| Compound | Case | Method | Remark | Result |
|---|---|---|---|---|
| a free-standing (-111) film of 5 cation layers cut from monoclinic (P21/c) Hf0.5Zr0.5O2 | Hf and Zr in alternate planes, at -1.5% biaxial strain, bare | r2SCAN+rVV10 | not checked against measurements; the k-mesh can miss a band edge | ionization potential (IP) at the face with the higher vacuum level 6.96 eV; ionization energy of the surface with the lower vacuum level 6.92 eV; electron affinity E_ea of the termination with the higher vacuum energy 2.95 eV; electron affinity (EA) on the lower-vacuum-level side 2.92 eV; calculated energy band gap (counting any surface states) 4.0 eV |
| Pca2_1 ZrO₂ (010) slab in vacuum (6 cation layers) | polar axis ∥ c, double-sided H₂O adsorption at 2 per 27 Å² per face | HSE06 on r2SCAN+rVV10 geometries | this method missed its lab check; sensitive to the arrangement of H; the k-mesh can miss a band edge | ionization energy from the bulk VBM averaged over both surfaces 8.00 eV |
| vacuum-separated HfO₂ (110) slab containing 8 cation planes and constructed from the tetragonal structure (space group P42/nmc) | orientation given for a 3.6 × 3.6 × 5.2 Å bulk cell, uncapped film at its equilibrium in-plane lattice constants, areas referred to the as-cut film | HSE06 on r2SCAN+rVV10 geometries | not checked against measurements; the k-mesh can miss a band edge | two-surface average ionization energy (IE) 8.44 eV; χ (mean of both faces) 3.11 eV; calculated energy band gap (counting any surface states) 5.3 eV |